Relaxed structures from a DFT study of a neutral Sn atom on Ga's site in clean GaAs(001)-β2(2×4)

They can include metastable forms and reference structures, such as a clean host or a free molecule. Learned potentials proposed many of the starting structures, and made any amorphous part.

A slab (As88Ga75H24Sn, net moment 1 μB), relaxed in r2SCAN+rVV10 with the first 56 atoms held:
188
Lattice="15.9741 0 0 0 15.9741 0 0 0 27.5" pbc="T T F"
H 0.833 0 6
H 3.16 0 6
H 7.154 0 6
H 8.82 0 6
H 11.147 0 6
H 15.141 0 6
H 3.16 3.994 6
H 4.827 3.994 6
H 7.154 3.994 6
H 11.147 3.994 6
H 12.814 3.994 6
H 15.141 3.994 6
H 0.833 7.987 6
H 3.16 7.987 6
H 7.154 7.987 6
H 8.82 7.987 6
H 11.147 7.987 6
H 15.141 7.987 6
H 3.16 11.981 6
H 4.827 11.981 6
H 7.154 11.981 6
H 11.147 11.981 6
H 12.814 11.981 6
H 15.141 11.981 6
As 1.997 0 6.994
As 5.99 0 6.994
As 9.984 0 6.994
As 13.977 0 6.994
As 1.997 3.994 6.994
As 5.99 3.994 6.994
As 9.984 3.994 6.994
As 13.977 3.994 6.994
As 1.997 7.987 6.994
As 5.99 7.987 6.994
As 9.984 7.987 6.994
As 13.977 7.987 6.994
As 1.997 11.981 6.994
As 5.99 11.981 6.994
As 9.984 11.981 6.994
As 13.977 11.981 6.994
Ga 1.997 1.997 8.406
Ga 5.99 1.997 8.406
Ga 9.984 1.997 8.406
Ga 13.977 1.997 8.406
Ga 1.997 5.99 8.406
Ga 5.99 5.99 8.406
Ga 9.984 5.99 8.406
Ga 13.977 5.99 8.406
Ga 1.997 9.984 8.406
Ga 5.99 9.984 8.406
Ga 9.984 9.984 8.406
Ga 13.977 9.984 8.406
Ga 1.997 13.977 8.406
Ga 5.99 13.977 8.406
Ga 9.984 13.977 8.406
Ga 13.977 13.977 8.406
As 0.02 2.02 9.822
As 4.007 1.957 9.829
As 8.013 2.024 9.829
As 12.001 1.953 9.823
As 0.02 5.966 9.812
As 4.015 6.034 9.808
As 8.004 5.961 9.809
As 12 6.037 9.811
As 4.007 9.944 9.829
As 12.001 9.94 9.823
As 0.02 10.007 9.823
As 8.013 10.011 9.83
As 0.02 13.948 9.812
As 8.004 13.945 9.809
As 4.015 14.018 9.808
As 12 14.022 9.812
Ga 0.102 3.999 11.239
Ga 4.037 4.01 11.185
Ga 12.039 4.002 11.173
Ga 0.048 7.981 11.224
Ga 8.049 7.972 11.216
Ga 0.099 11.983 11.244
Ga 4.037 11.994 11.187
Ga 12.038 11.987 11.175
Ga 0.051 15.965 11.219
Ga 8.048 15.958 11.212
Ga 8.102 4.007 11.251
Ga 4.091 7.974 11.281
Ga 12.09 7.982 11.288
Ga 8.103 11.992 11.254
Ga 4.09 15.959 11.278
Ga 12.09 15.968 11.285
As 2.075 4.026 12.644
As 6.053 3.997 12.587
As 10.094 4.028 12.641
As 14.042 4.014 12.585
As 2.075 12.011 12.647
As 6.053 11.98 12.59
As 10.095 12.012 12.646
As 14.039 11.995 12.592
As 2.058 7.954 12.656
As 6.085 7.984 12.68
As 10.051 7.955 12.656
As 14.071 7.971 12.705
As 2.058 15.937 12.654
As 10.049 15.94 12.651
As 6.083 15.969 12.675
As 14.074 15.957 12.698
Ga 2.096 2.008 13.991
Ga 6.061 2.03 14.033
Ga 10.034 2.011 13.988
Ga 14.055 2.047 14.018
Ga 6.069 5.954 14.044
Ga 2.095 9.997 14
Ga 6.064 10.016 14.043
Ga 10.04 9.998 14
Ga 14.043 10.031 14.035
Ga 6.066 13.94 14.04
Ga 14.054 5.939 14.095
Ga 2.004 5.972 14.134
Ga 10.127 5.972 14.132
Ga 14.056 13.928 14.092
Ga 2.006 13.956 14.136
Ga 10.124 13.96 14.131
As 0.119 2.045 15.371
As 4.066 2.038 15.434
As 12.016 2.035 15.363
As 8.06 2.057 15.426
As 0.115 10.033 15.379
As 4.069 10.029 15.444
As 8.065 10.046 15.44
As 12.008 10.016 15.394
As 4.066 5.933 15.455
As 8.071 5.937 15.461
As 4.068 13.916 15.458
As 8.064 13.91 15.455
As 0.005 5.955 15.61
As 12.127 5.959 15.604
As 0.006 13.94 15.61
As 12.129 13.956 15.597
Ga 8.074 0.005 16.725
Ga 4.055 15.97 16.748
Ga 12.305 0.125 16.825
Ga 15.808 0.121 16.825
Ga 4.05 7.984 16.752
Ga 8.072 8.006 16.751
Ga 15.8 8.108 16.832
Ga 12.287 8.091 16.855
Ga 12.218 3.868 16.969
Ga 15.892 3.87 16.985
Ga 4.113 3.978 16.952
Ga 8.013 3.985 16.956
Ga 12.213 11.877 16.978
Ga 15.891 11.858 16.994
Ga 4.122 11.968 16.969
Ga 8.007 11.966 16.976
As 1.966 0.007 18.098
As 10.163 0.048 18.072
As 1.961 7.997 18.099
As 6.067 7.972 18.083
As 10.146 7.986 18.103
As 6.071 15.968 18.077
As 14.056 0.708 18.437
As 2.079 3.973 18.398
As 10.055 3.971 18.389
As 14.05 8.697 18.45
As 2.082 11.961 18.407
As 10.054 12.024 18.366
As 14.049 3.233 18.496
As 6.061 3.967 18.493
As 14.044 11.225 18.503
As 6.072 11.96 18.52
Ga 2.66 6.122 19.439
Ga 9.452 6.102 19.426
Ga 2.67 14.111 19.444
Ga 9.494 14.155 19.416
Ga 2.684 1.848 19.472
Ga 9.446 1.864 19.469
Ga 2.678 9.833 19.482
Ga 6.069 1.768 19.74
Ga 6.056 6.167 19.719
Ga 6.081 9.746 19.734
Ga 6.081 14.18 19.731
Sn 9.999 9.849 19.96
As 7.995 6.634 21.248
As 4.115 6.707 21.235
As 4.13 14.702 21.236
As 8.039 14.709 21.224
As 4.133 1.235 21.26
As 8.009 1.241 21.26
As 4.127 9.211 21.262
As 7.876 9.119 21.374

A slab (As88Ga75H24Sn, net moment 1 μB), relaxed in r2SCAN+rVV10 with the first 56 atoms held:
188
Lattice="15.9741 0 0 0 15.9741 0 0 0 27.5" pbc="T T F"
H 0.833 0 6
H 3.16 0 6
H 7.154 0 6
H 8.82 0 6
H 11.147 0 6
H 15.141 0 6
H 3.16 3.994 6
H 4.827 3.994 6
H 7.154 3.994 6
H 11.147 3.994 6
H 12.814 3.994 6
H 15.141 3.994 6
H 0.833 7.987 6
H 3.16 7.987 6
H 7.154 7.987 6
H 8.82 7.987 6
H 11.147 7.987 6
H 15.141 7.987 6
H 3.16 11.981 6
H 4.827 11.981 6
H 7.154 11.981 6
H 11.147 11.981 6
H 12.814 11.981 6
H 15.141 11.981 6
As 1.997 0 6.994
As 5.99 0 6.994
As 9.984 0 6.994
As 13.977 0 6.994
As 1.997 3.994 6.994
As 5.99 3.994 6.994
As 9.984 3.994 6.994
As 13.977 3.994 6.994
As 1.997 7.987 6.994
As 5.99 7.987 6.994
As 9.984 7.987 6.994
As 13.977 7.987 6.994
As 1.997 11.981 6.994
As 5.99 11.981 6.994
As 9.984 11.981 6.994
As 13.977 11.981 6.994
Ga 1.997 1.997 8.406
Ga 5.99 1.997 8.406
Ga 9.984 1.997 8.406
Ga 13.977 1.997 8.406
Ga 1.997 5.99 8.406
Ga 5.99 5.99 8.406
Ga 9.984 5.99 8.406
Ga 13.977 5.99 8.406
Ga 1.997 9.984 8.406
Ga 5.99 9.984 8.406
Ga 9.984 9.984 8.406
Ga 13.977 9.984 8.406
Ga 1.997 13.977 8.406
Ga 5.99 13.977 8.406
Ga 9.984 13.977 8.406
Ga 13.977 13.977 8.406
As 0.019 2.023 9.823
As 4.007 1.956 9.828
As 8.014 2.025 9.831
As 12.001 1.951 9.822
As 0.02 5.963 9.813
As 4.015 6.031 9.809
As 8.004 5.957 9.81
As 11.999 6.035 9.812
As 4.008 9.942 9.829
As 12.001 9.939 9.823
As 0.02 10.006 9.824
As 8.014 10.01 9.83
As 8.004 13.948 9.807
As 0.02 13.952 9.812
As 4.013 14.023 9.804
As 12 14.027 9.809
Ga 0.098 3.999 11.246
Ga 4.034 4.007 11.185
Ga 12.044 3.997 11.174
Ga 0.047 7.977 11.226
Ga 8.052 7.969 11.213
Ga 0.099 11.985 11.24
Ga 4.031 12 11.176
Ga 8.103 11.994 11.249
Ga 12.046 11.991 11.167
Ga 0.047 15.969 11.224
Ga 8.048 15.959 11.217
Ga 8.105 4.007 11.257
Ga 4.088 7.971 11.281
Ga 12.096 7.979 11.288
Ga 4.089 15.961 11.28
Ga 12.09 15.969 11.29
As 2.075 4.026 12.647
As 6.052 3.983 12.587
As 10.101 4.016 12.644
As 14.039 4.014 12.596
As 2.076 12.017 12.641
As 6.048 11.989 12.575
As 10.1 12.023 12.633
As 14.041 11.996 12.588
As 10.052 7.948 12.657
As 2.058 7.952 12.659
As 6.087 7.979 12.68
As 14.071 7.963 12.711
As 2.058 15.946 12.655
As 10.049 15.943 12.656
As 6.082 15.97 12.677
As 14.071 15.959 12.704
Ga 2.096 2.013 14.003
Ga 10.034 2.006 14.01
Ga 14.046 2.047 14.034
Ga 6.042 5.944 14.034
Ga 2.092 10.002 13.991
Ga 6.034 10.024 14.018
Ga 10.069 10.007 13.971
Ga 14.05 10.03 14.028
Ga 6.062 13.941 14.039
Ga 6.066 2.023 14.051
Ga 14.044 5.935 14.115
Ga 1.998 5.97 14.139
Ga 10.175 5.961 14.13
Ga 14.055 13.926 14.092
Ga 2.004 13.964 14.131
Ga 10.132 13.962 14.135
As 12.012 2.037 15.386
As 0.117 2.05 15.378
As 4.068 2.051 15.448
As 8.059 2.055 15.449
As 8.079 5.806 15.416
As 0.118 10.037 15.374
As 4.062 10.04 15.442
As 12.015 10.017 15.388
As 8.063 10.143 15.38
As 4.062 5.927 15.467
As 4.064 13.928 15.454
As 8.065 13.922 15.451
As 0.004 5.952 15.619
As 12.132 5.952 15.648
As 0.007 13.946 15.604
As 12.131 13.947 15.603
Ga 8.081 0.003 16.742
Ga 4.017 7.989 16.737
Ga 4.057 0.004 16.755
Ga 12.301 0.114 16.836
Ga 15.807 0.124 16.828
Sn 8.142 7.977 16.821
Ga 15.81 8.114 16.828
Ga 12.297 8.115 16.866
Ga 12.162 3.845 17.037
Ga 15.884 3.868 17.002
Ga 4.123 3.983 16.987
Ga 12.217 11.864 16.979
Ga 15.895 11.867 16.983
Ga 4.113 11.984 16.963
Ga 8.017 12.015 16.998
Ga 8.045 3.944 17.052
As 1.966 0.017 18.099
As 6.071 0.008 18.083
As 1.956 7.995 18.108
As 10.168 15.969 18.091
As 5.964 7.986 18.177
As 10.298 7.934 18.309
As 14.057 0.696 18.444
As 2.076 3.983 18.411
As 14.074 8.711 18.448
As 2.078 11.972 18.401
As 10.066 11.968 18.411
As 14.047 3.221 18.512
As 6.063 3.99 18.54
As 10.056 4.006 18.469
As 14.056 11.236 18.498
As 6.054 11.98 18.515
Ga 9.479 1.853 19.449
Ga 2.663 14.121 19.447
Ga 9.471 14.114 19.45
Ga 2.682 1.856 19.48
Ga 2.64 6.126 19.477
Ga 2.67 9.845 19.477
Ga 9.458 9.86 19.513
Ga 6.067 14.195 19.735
Ga 6.076 1.776 19.759
Ga 6.096 6.175 19.82
Ga 6.051 9.805 19.805
Ga 9.941 6.087 19.946
As 8.03 1.238 21.245
As 4.119 14.705 21.244
As 8.015 14.706 21.242
As 4.13 1.237 21.267
As 4.086 6.723 21.268
As 7.986 6.756 21.311
As 4.091 9.236 21.287
As 7.987 9.256 21.29

A slab (As88Ga75H24Sn, net moment 1 μB), relaxed in r2SCAN+rVV10 with the first 56 atoms held:
188
Lattice="15.9741 0 0 0 15.9741 0 0 0 27.5" pbc="T T F"
H 0.833 0 6
H 3.16 0 6
H 7.154 0 6
H 8.82 0 6
H 11.147 0 6
H 15.141 0 6
H 3.16 3.994 6
H 4.827 3.994 6
H 7.154 3.994 6
H 11.147 3.994 6
H 12.814 3.994 6
H 15.141 3.994 6
H 0.833 7.987 6
H 3.16 7.987 6
H 7.154 7.987 6
H 8.82 7.987 6
H 11.147 7.987 6
H 15.141 7.987 6
H 3.16 11.981 6
H 4.827 11.981 6
H 7.154 11.981 6
H 11.147 11.981 6
H 12.814 11.981 6
H 15.141 11.981 6
As 1.997 0 6.994
As 5.99 0 6.994
As 9.984 0 6.994
As 13.977 0 6.994
As 1.997 3.994 6.994
As 5.99 3.994 6.994
As 9.984 3.994 6.994
As 13.977 3.994 6.994
As 1.997 7.987 6.994
As 5.99 7.987 6.994
As 9.984 7.987 6.994
As 13.977 7.987 6.994
As 1.997 11.981 6.994
As 5.99 11.981 6.994
As 9.984 11.981 6.994
As 13.977 11.981 6.994
Ga 1.997 1.997 8.406
Ga 5.99 1.997 8.406
Ga 9.984 1.997 8.406
Ga 13.977 1.997 8.406
Ga 1.997 5.99 8.406
Ga 5.99 5.99 8.406
Ga 9.984 5.99 8.406
Ga 13.977 5.99 8.406
Ga 1.997 9.984 8.406
Ga 5.99 9.984 8.406
Ga 9.984 9.984 8.406
Ga 13.977 9.984 8.406
Ga 1.997 13.977 8.406
Ga 5.99 13.977 8.406
Ga 9.984 13.977 8.406
Ga 13.977 13.977 8.406
As 12.002 1.946 9.821
As 0.02 2.017 9.823
As 4.007 1.95 9.828
As 8.013 2.018 9.831
As 0.02 5.964 9.813
As 4.014 6.031 9.806
As 8.004 5.957 9.807
As 12 6.035 9.811
As 4.008 9.947 9.829
As 12.001 9.944 9.823
As 0.019 10.012 9.824
As 8.014 10.016 9.831
As 8.004 13.948 9.81
As 0.02 13.953 9.813
As 4.015 14.023 9.808
As 12 14.027 9.811
Ga 0.1 3.996 11.239
Ga 4.03 4.003 11.178
Ga 8.102 4.003 11.248
Ga 12.046 3.994 11.166
Ga 0.048 7.983 11.22
Ga 8.048 7.971 11.204
Ga 0.098 11.99 11.247
Ga 4.033 12.002 11.185
Ga 12.044 11.995 11.173
Ga 0.047 15.964 11.23
Ga 8.051 15.956 11.226
Ga 4.084 7.974 11.274
Ga 12.098 7.982 11.282
Ga 8.104 11.998 11.257
Ga 4.093 15.958 11.289
Ga 12.089 15.967 11.296
As 2.075 4.022 12.642
As 6.048 3.976 12.577
As 10.1 4.007 12.631
As 14.042 4.004 12.587
As 10.05 7.955 12.645
As 2.075 12.021 12.648
As 6.051 11.993 12.587
As 10.1 12.033 12.643
As 14.039 12.009 12.596
As 2.058 7.959 12.654
As 6.084 7.982 12.67
As 14.073 7.973 12.703
As 2.059 15.94 12.661
As 10.05 15.936 12.667
As 6.086 15.965 12.69
As 14.069 15.951 12.711
Ga 2.096 2.011 14.002
Ga 10.035 2.007 14.009
Ga 14.047 2.041 14.033
Ga 6.027 5.942 14.006
Ga 2.094 10.006 13.995
Ga 6.037 10.02 14.02
Ga 10.071 10.007 13.969
Ga 14.052 10.039 14.027
Ga 6.066 2.024 14.054
Ga 14.061 5.935 14.084
Ga 1.998 5.972 14.122
Ga 10.171 5.96 14.095
Ga 6.072 13.94 14.067
Ga 14.038 13.928 14.123
Ga 2.003 13.963 14.149
Ga 10.137 13.963 14.168
As 0.116 2.045 15.377
As 4.067 2.039 15.447
As 12.012 2.024 15.384
As 8.071 5.798 15.38
As 0.119 10.043 15.376
As 12.016 10.036 15.385
As 4.065 10.052 15.448
As 8.068 10.184 15.384
As 8.063 2.025 15.452
As 4.057 5.929 15.453
As 4.066 13.928 15.471
As 8.071 13.919 15.484
As 0.007 5.953 15.604
As 12.136 5.951 15.6
As 0.002 13.946 15.62
As 12.126 13.953 15.65
Ga 4.005 7.992 16.719
Sn 8.101 7.99 16.746
Ga 4.06 0.002 16.778
Ga 15.799 0.128 16.842
Ga 12.345 8.101 16.8
Ga 15.812 8.11 16.815
Ga 8.104 15.961 16.802
Ga 12.243 0.137 16.898
Ga 8.016 3.931 17.003
Ga 12.217 3.862 16.979
Ga 15.89 3.872 16.987
Ga 4.11 3.981 16.963
Ga 12.165 11.853 17.033
Ga 15.889 11.863 16.999
Ga 4.124 11.991 16.991
Ga 8.052 12.035 17.071
As 1.961 0.011 18.106
As 6.071 0.005 18.106
As 1.953 8.005 18.106
As 5.959 7.998 18.159
As 10.293 7.978 18.214
As 10.148 15.927 18.168
As 2.075 3.976 18.402
As 10.065 3.954 18.413
As 14.067 8.689 18.436
As 2.077 11.984 18.414
As 14.053 0.72 18.455
As 14.052 3.246 18.505
As 6.051 3.974 18.516
As 14.05 11.212 18.505
As 6.063 12.004 18.548
As 10.069 12.019 18.48
Ga 2.653 6.122 19.442
Ga 2.675 1.849 19.484
Ga 9.436 1.821 19.484
Ga 9.476 6.071 19.478
Ga 2.67 9.857 19.475
Ga 9.481 9.89 19.469
Ga 2.641 14.13 19.491
Ga 6.06 1.772 19.78
Ga 6.051 6.158 19.765
Ga 6.06 9.817 19.794
Ga 6.11 14.221 19.794
Ga 9.925 14.159 19.9
As 4.098 6.716 21.249
As 8.006 6.721 21.238
As 8.023 9.227 21.239
As 4.107 1.252 21.285
As 7.989 1.285 21.302
As 4.107 9.228 21.272
As 4.105 14.719 21.265
As 7.989 14.76 21.322

A slab (As88Ga75H24Sn, net moment 1 μB), relaxed in r2SCAN+rVV10 with the first 56 atoms held:
188
Lattice="15.9741 0 0 0 15.9741 0 0 0 27.5" pbc="T T F"
H 0.833 0 6
H 3.16 0 6
H 7.154 0 6
H 8.82 0 6
H 11.147 0 6
H 15.141 0 6
H 3.16 3.994 6
H 4.827 3.994 6
H 7.154 3.994 6
H 11.147 3.994 6
H 12.814 3.994 6
H 15.141 3.994 6
H 0.833 7.987 6
H 3.16 7.987 6
H 7.154 7.987 6
H 8.82 7.987 6
H 11.147 7.987 6
H 15.141 7.987 6
H 3.16 11.981 6
H 4.827 11.981 6
H 7.154 11.981 6
H 11.147 11.981 6
H 12.814 11.981 6
H 15.141 11.981 6
As 1.997 0 6.994
As 5.99 0 6.994
As 9.984 0 6.994
As 13.977 0 6.994
As 1.997 3.994 6.994
As 5.99 3.994 6.994
As 9.984 3.994 6.994
As 13.977 3.994 6.994
As 1.997 7.987 6.994
As 5.99 7.987 6.994
As 9.984 7.987 6.994
As 13.977 7.987 6.994
As 1.997 11.981 6.994
As 5.99 11.981 6.994
As 9.984 11.981 6.994
As 13.977 11.981 6.994
Ga 1.997 1.997 8.406
Ga 5.99 1.997 8.406
Ga 9.984 1.997 8.406
Ga 13.977 1.997 8.406
Ga 1.997 5.99 8.406
Ga 5.99 5.99 8.406
Ga 9.984 5.99 8.406
Ga 13.977 5.99 8.406
Ga 1.997 9.984 8.406
Ga 5.99 9.984 8.406
Ga 9.984 9.984 8.406
Ga 13.977 9.984 8.406
Ga 1.997 13.977 8.406
Ga 5.99 13.977 8.406
Ga 9.984 13.977 8.406
Ga 13.977 13.977 8.406
As 0.019 2.024 9.824
As 4.007 1.958 9.828
As 8.014 2.026 9.83
As 12.001 1.954 9.823
As 0.02 5.966 9.814
As 4.015 6.035 9.808
As 8.004 5.961 9.81
As 12 6.038 9.812
As 4.007 9.943 9.828
As 12.002 9.94 9.822
As 0.02 10.006 9.824
As 8.014 10.009 9.831
As 8.004 13.944 9.808
As 0.02 13.952 9.813
As 4.013 14.014 9.804
As 12.001 14.019 9.809
Ga 0.098 4.002 11.246
Ga 4.03 4.011 11.184
Ga 12.044 4.003 11.174
Ga 0.048 7.979 11.229
Ga 8.052 7.97 11.219
Ga 0.1 11.985 11.242
Ga 4.036 11.993 11.187
Ga 12.04 11.986 11.176
Ga 0.047 15.97 11.223
Ga 8.049 15.958 11.209
Ga 8.106 4.009 11.253
Ga 4.088 7.975 11.282
Ga 12.097 7.984 11.287
Ga 8.102 11.992 11.255
Ga 4.082 15.954 11.27
Ga 12.099 15.964 11.279
As 2.075 4.031 12.65
As 6.052 3.996 12.585
As 10.098 4.031 12.646
As 14.039 4.019 12.598
As 2.076 12.012 12.645
As 6.053 11.975 12.587
As 10.094 12.009 12.644
As 14.041 11.996 12.589
As 10.056 15.928 12.641
As 2.059 7.955 12.66
As 6.083 7.988 12.681
As 10.057 7.961 12.656
As 14.071 7.967 12.711
As 2.058 15.944 12.654
As 6.075 15.956 12.662
As 14.071 15.96 12.705
Ga 2.092 2.014 13.997
Ga 6.023 2.018 14.009
Ga 10.075 2 13.967
Ga 14.05 2.05 14.03
Ga 6.037 5.955 14.034
Ga 2.096 10 14.002
Ga 10.035 10.002 14.008
Ga 14.047 10.031 14.033
Ga 6.062 13.934 14.038
Ga 14.046 5.942 14.118
Ga 1.999 5.976 14.143
Ga 10.178 5.981 14.132
Ga 6.068 10.019 14.053
Ga 14.054 13.925 14.092
Ga 2.003 13.961 14.13
Ga 10.132 13.954 14.132
As 8.058 1.954 15.357
As 12.016 2.039 15.391
As 0.119 2.051 15.378
As 8.078 6.02 15.411
As 0.116 10.035 15.377
As 4.069 10.032 15.446
As 8.064 10.034 15.45
As 12.012 10.016 15.385
As 8.066 13.896 15.447
As 4.063 2.051 15.451
As 4.061 5.945 15.474
As 4.064 13.926 15.453
As 0.005 5.959 15.623
As 0.007 13.942 15.604
As 12.13 13.944 15.603
As 12.134 5.971 15.651
Ga 4.053 -0.001 16.752
Ga 12.306 0.109 16.832
Ga 15.81 0.119 16.822
Ga 4.057 7.998 16.776
Ga 8.106 8.017 16.818
Ga 15.799 8.118 16.839
Ga 8.083 15.933 16.754
Ga 12.251 8.132 16.896
Ga 12.209 3.864 17.018
Ga 15.897 3.872 16.999
Ga 4.088 3.996 16.975
Sn 8.068 3.975 17.045
Ga 12.211 11.858 16.981
Ga 15.89 11.863 16.987
Ga 4.118 11.979 16.96
Ga 8.02 11.967 16.97
As 1.965 0.018 18.099
As 6.068 0.011 18.084
As 1.961 8.007 18.106
As 6.068 7.996 18.108
As 10.172 15.97 18.092
As 10.154 7.956 18.172
As 14.061 0.694 18.44
As 2.072 3.996 18.428
As 2.078 11.973 18.394
As 10.059 11.963 18.402
As 14.064 3.218 18.51
As 14.056 8.71 18.457
As 14.051 11.235 18.503
As 6.063 11.975 18.502
As 5.966 4.009 18.631
As 10.178 4.032 18.6
Ga 2.659 14.115 19.443
Ga 9.472 14.1 19.441
Ga 9.495 1.836 19.479
Ga 2.681 1.856 19.48
Ga 2.638 6.155 19.49
Ga 9.441 9.841 19.478
Ga 2.674 9.852 19.477
Ga 6.068 14.181 19.724
Ga 6.071 1.749 19.787
Ga 6.107 6.269 19.824
Ga 6.06 9.784 19.766
Ga 9.928 6.219 19.924
As 4.12 14.691 21.237
As 8.016 14.694 21.235
As 4.118 1.222 21.276
As 8.033 1.227 21.266
As 4.094 6.753 21.273
As 7.994 6.796 21.344
As 4.108 9.26 21.277
As 7.99 9.298 21.294

A slab (As88Ga75H24Sn, net moment 1 μB), relaxed in r2SCAN+rVV10 with the first 56 atoms held:
188
Lattice="15.9741 0 0 0 15.9741 0 0 0 27.5" pbc="T T F"
H 0.833 0 6
H 3.16 0 6
H 7.154 0 6
H 8.82 0 6
H 11.147 0 6
H 15.141 0 6
H 3.16 3.994 6
H 4.827 3.994 6
H 7.154 3.994 6
H 11.147 3.994 6
H 12.814 3.994 6
H 15.141 3.994 6
H 0.833 7.987 6
H 3.16 7.987 6
H 7.154 7.987 6
H 8.82 7.987 6
H 11.147 7.987 6
H 15.141 7.987 6
H 3.16 11.981 6
H 4.827 11.981 6
H 7.154 11.981 6
H 11.147 11.981 6
H 12.814 11.981 6
H 15.141 11.981 6
As 1.997 0 6.994
As 5.99 0 6.994
As 9.984 0 6.994
As 13.977 0 6.994
As 1.997 3.994 6.994
As 5.99 3.994 6.994
As 9.984 3.994 6.994
As 13.977 3.994 6.994
As 1.997 7.987 6.994
As 5.99 7.987 6.994
As 9.984 7.987 6.994
As 13.977 7.987 6.994
As 1.997 11.981 6.994
As 5.99 11.981 6.994
As 9.984 11.981 6.994
As 13.977 11.981 6.994
Ga 1.997 1.997 8.406
Ga 5.99 1.997 8.406
Ga 9.984 1.997 8.406
Ga 13.977 1.997 8.406
Ga 1.997 5.99 8.406
Ga 5.99 5.99 8.406
Ga 9.984 5.99 8.406
Ga 13.977 5.99 8.406
Ga 1.997 9.984 8.406
Ga 5.99 9.984 8.406
Ga 9.984 9.984 8.406
Ga 13.977 9.984 8.406
Ga 1.997 13.977 8.406
Ga 5.99 13.977 8.406
Ga 9.984 13.977 8.406
Ga 13.977 13.977 8.406
As 0.021 2.017 9.821
As 4.007 1.958 9.828
As 8.012 2.019 9.826
As 12.001 1.95 9.823
As 0.02 5.966 9.813
As 4.015 6.035 9.809
As 8.004 5.961 9.809
As 12 6.037 9.812
As 4.008 9.944 9.83
As 12.001 9.941 9.824
As 0.019 10.008 9.823
As 8.014 10.012 9.83
As 8.004 13.945 9.808
As 0.02 13.951 9.811
As 4.015 14.019 9.808
As 12 14.023 9.813
Ga 0.109 3.996 11.234
Ga 4.036 4.01 11.185
Ga 8.092 4.001 11.244
Ga 12.039 4 11.17
Ga 0.053 7.982 11.225
Ga 8.041 7.974 11.215
Ga 0.107 11.987 11.241
Ga 4.041 11.996 11.187
Ga 12.036 11.987 11.177
Ga 0.052 15.964 11.224
Ga 8.047 15.956 11.216
Ga 4.093 7.975 11.283
Ga 12.089 7.982 11.286
Ga 8.099 11.994 11.255
Ga 4.093 15.962 11.278
Ga 12.09 15.967 11.29
As 2.075 4.029 12.647
As 6.051 3.994 12.586
As 10.087 4.009 12.629
As 14.048 4.004 12.577
As 2.08 12.014 12.646
As 6.055 11.982 12.593
As 10.092 12.015 12.649
As 14.044 12.006 12.586
As 2.059 7.957 12.66
As 6.084 7.986 12.687
As 10.049 7.956 12.654
As 14.069 7.974 12.707
As 2.062 15.942 12.654
As 10.049 15.935 12.655
As 6.084 15.969 12.678
As 14.073 15.953 12.703
Ga 2.101 2.011 13.995
Ga 6.064 2.029 14.036
Ga 10.026 2.003 13.996
Ga 14.059 2.043 14.023
Ga 6.062 5.951 14.043
Ga 2.108 10.002 14.001
Ga 10.001 9.998 13.998
Ga 14.074 10.044 14.022
Ga 6.074 13.942 14.048
Ga 14.086 5.931 14.076
Ga 2.007 5.975 14.14
Ga 10.071 5.957 14.101
Ga 6.069 10.021 14.052
Ga 14.055 13.927 14.105
Ga 2.018 13.962 14.136
Ga 10.118 13.96 14.147
As 4.069 2.041 15.438
As 12.015 2.017 15.362
As 0.122 2.051 15.374
As 8.058 2.053 15.438
As 0.127 10.05 15.384
As 12.011 10.129 15.356
As 12.111 5.83 15.534
As 4.065 5.936 15.461
As 8.054 5.934 15.47
As 4.074 10.032 15.451
As 8.058 10.052 15.464
As 4.074 13.916 15.462
As 8.064 13.9 15.47
As 0.004 5.961 15.625
As 0.016 13.951 15.604
As 12.128 13.95 15.612
Ga 4.063 15.971 16.75
Ga 8.08 15.971 16.736
Ga 12.298 0.116 16.838
Ga 15.819 0.126 16.829
Ga 4.065 7.986 16.761
Ga 8.059 8 16.762
Ga 15.857 8.127 16.839
Sn 12.23 8.065 16.906
Ga 12.197 3.804 17.014
Ga 15.897 3.866 16.998
Ga 4.12 3.981 16.96
Ga 8.008 3.982 16.97
Ga 15.916 11.884 16.995
Ga 4.141 11.971 16.98
Ga 8.045 11.972 17.024
Ga 12.145 11.914 17.065
As 1.973 0.011 18.098
As 10.166 0.029 18.088
As 1.985 8.006 18.115
As 6.062 7.985 18.106
As 6.074 15.967 18.082
As 10.021 8.074 18.255
As 14.062 0.693 18.441
As 2.083 3.976 18.403
As 10.046 3.973 18.41
As 2.094 11.964 18.409
As 14.058 3.216 18.514
As 6.06 3.976 18.509
As 14.162 8.774 18.537
As 14.066 11.283 18.511
As 10.04 11.931 18.478
As 6.077 11.953 18.533
Ga 2.671 14.114 19.449
Ga 9.497 14.113 19.414
Ga 2.686 1.849 19.477
Ga 9.451 1.85 19.479
Ga 2.662 6.12 19.456
Ga 9.431 6.092 19.49
Ga 2.675 9.845 19.514
Ga 6.071 1.769 19.743
Ga 6.058 6.183 19.746
Ga 6.081 14.173 19.732
Ga 6.116 9.747 19.789
Ga 9.927 9.866 19.994
As 4.129 14.704 21.239
As 8.039 14.701 21.216
As 4.134 1.237 21.264
As 8.007 1.232 21.263
As 4.106 6.708 21.253
As 7.977 6.675 21.289
As 4.126 9.218 21.28
As 7.963 9.178 21.344
